First-principles data

Formula & Symmetry & Functional & Net moment without 4f moments [μB per formula unit] \\
\hline
ErMn12 & I-4m2 & r2SCAN & 0.00 \\